First-principles data

Crystal & Space group & Case & Method & Remark & Result \\
\hline
HfTiN & Pmn21 & (100) surface, 6.3 Å film & DFT-PBE & - & density of states within about 0.2 eV of the Fermi level 1.006 states/eV per atom \\
MnP-type PdSi & Pnma & (001) surface, 15.2 Å film & DFT-PBE & - & density of states within about 0.2 eV of the Fermi level 0.371 states/eV per atom \\
monoclinic YCI & C2/m & nanosheet, 1-layer & DFT (LDA) & - & density of states within about 0.2 eV of the Fermi level 0.278 states/eV per atom \\
tetragonal Ni2SrGe2 & I4/mmm & (100) facet, thickness t = 6.3 Å & DFT-PBEsol & - & density of states within about 0.2 eV of the Fermi level 0.494 states/eV per atom \\
orthorhombic TiZrN & Cmmm & - & DFT-PBE & - & density of states within about 0.2 eV of the Fermi level 0.543 states/eV per atom; shear modulus (Hill average) 104.5 GPa; Young's modulus (Hill average) 264.1 GPa \\
nickel (Ni) & - & (0001) slab, around 10 Å in thickness & vdW-DF2 & - & density of states within about 0.2 eV of the Fermi level 1.951 states/eV per atom; spin polarisation near the Fermi level -83.78 %; largest spin moment on one atom 0.656 μB \\
TiS & P-6m2 & (11-20) surface, 11.4 Å film & DFT-PBEsol & - & density of states within about 0.2 eV of the Fermi level 0.743 states/eV per atom \\
TaVN2 & P-6m2 & (11-20) surface, 8.5 Å film & DFT-PBE & - & density of states within about 0.2 eV of the Fermi level 0.374 states/eV per atom; spin polarisation near the Fermi level -6.78 %; largest spin moment on one atom 0.945 μB \\
hexagonal hafnium mononitride (HfN) & P63/mmc & (10-10) facet, thickness t = 5.4 Å & DFT-PBEsol & - & density of states within about 0.2 eV of the Fermi level 0.337 states/eV per atom \\
tetragonal Ga2Co & P4/mmm & (001) facet, thickness t = 5.7 Å & vdW-DF-cx & - & density of states within about 0.2 eV of the Fermi level 0.775 states/eV per atom \\
palladium (Pd) & - & (10-10) slab, ~9 Å thick, outermost Pd replaced by Co & DFT-PBEsol & - & density of states within about 0.2 eV of the Fermi level 1.573 states/eV per atom; spin polarisation near the Fermi level -76.73 %; largest spin moment on one atom 2.013 μB \\
rhombohedral Al2CS & R3m & - & DFT-PBEsol & - & density of states within about 0.2 eV of the Fermi level 0.144 states/eV per atom \\
NiPdSi2 & Pmn21 & (100) surface, 10.2 Å film & DFT-PBEsol & - & density of states within about 0.2 eV of the Fermi level 0.366 states/eV per atom \\
IrRh2Al3 & C2/m & (001) surface, 6.3 Å film & DFT-PBE & - & density of states within about 0.2 eV of the Fermi level 0.492 states/eV per atom \\
TaWTe4 & Cm & sheet, 1 layer & DFT-PBEsol & - & density of states within about 0.2 eV of the Fermi level 0.652 states/eV per atom \\
Cu2STe & P4mm & - & DFT-r2SCAN & - & density of states within about 0.2 eV of the Fermi level 0.579 states/eV per atom; mean Fermi velocity 4.586 10⁵ m/s \\
orthorhombic NbTiSi2 & Immm & - & LDA (VWN) & - & density of states within about 0.2 eV of the Fermi level 0.498 states/eV per atom; mean Fermi velocity 5.216 10⁵ m/s \\
tetrataenite (FeNi) & - & (110) facet, thickness t = 8.7 Å & DFT (LDA) & - & density of states within about 0.2 eV of the Fermi level 0.939 states/eV per atom; spin polarisation near the Fermi level -39.10 %; largest spin moment on one atom 2.849 μB \\
fluorite-type cobalt disilicide & Fm-3m & - & DFT-r2SCAN & - & density of states within about 0.2 eV of the Fermi level 0.322 states/eV per atom; mean Fermi velocity 7.852 10⁵ m/s \\
LaRhSi3 & I4mm & (100) surface, 4.2 Å film & DFT-PBEsol & doubtful & density of states within about 0.2 eV of the Fermi level 0.708 states/eV per atom \\
tetragonal AgTi & P4/nmm & (100) facet, thickness t = 7.1 Å & optB86b-vdW & - & density of states within about 0.2 eV of the Fermi level 0.915 states/eV per atom \\
AuNiSn & I4/mmm & (001) surface, 6.3 Å film & DFT (LDA) & - & density of states within about 0.2 eV of the Fermi level 0.842 states/eV per atom \\
MnPtSb & F-43m & (110) surface, 8.8 Å film & BLYP & - & density of states within about 0.2 eV of the Fermi level 0.339 states/eV per atom; spin polarisation near the Fermi level 52.88 %; largest spin moment on one atom 4.056 μB \\
tetragonal manganese disilicide (MnSi2) & I4/mcm & (101) facet, thickness t = 3.6 Å & DFT-PBE & doubtful & density of states within about 0.2 eV of the Fermi level 0.827 states/eV per atom \\
hexagonal Nb2TaN3 & P-6m2 & (11-20) facet, thickness t = 5.9 Å & DFT-PBEsol & - & density of states within about 0.2 eV of the Fermi level 0.617 states/eV per atom \\
tetragonal tungsten disilicide & - & (110) facet, thickness t = 9.1 Å & DFT (LDA) & - & density of states within about 0.2 eV of the Fermi level 0.471 states/eV per atom \\
TiSi & Cmmm & (010) surface, 10.5 Å film & DFT-PBE & - & density of states within about 0.2 eV of the Fermi level 0.742 states/eV per atom \\
R8 tin & - & - & DFT-r2SCAN & - & density of states within about 0.2 eV of the Fermi level 0.149 states/eV per atom \\
monoclinic Ni2Pt2MoTi & Cm & (010) facet, thickness t = 4.1 Å & DFT-r2SCAN & - & density of states within about 0.2 eV of the Fermi level 1.082 states/eV per atom \\
ruthenium metal (Ru) & - & (10-10) facet, thickness t = 4.6 Å & AM05 & - & density of states within about 0.2 eV of the Fermi level 1.419 states/eV per atom \\
trigonal Ni2Pd & P-3m1 & (11-20) facet, thickness t = 4.0 Å & vdW-DF-cx & - & density of states within about 0.2 eV of the Fermi level 1.834 states/eV per atom; spin polarisation near the Fermi level -76.87 %; largest spin moment on one atom 0.901 μB \\
hexagonal tantalum ditelluride (TaTe2) & P63/mmc & nanosheet, 1-layer & PBE+D3(BJ) & - & density of states within about 0.2 eV of the Fermi level 1.009 states/eV per atom \\